Calculated properties

Crystal  System  Functional  Remark  Bader charge on Cr for defect charge state q = -3 [e]
rhombohedral YOF  Cr substitutional on Y  r2SCAN  this charge state isn't settled  0.62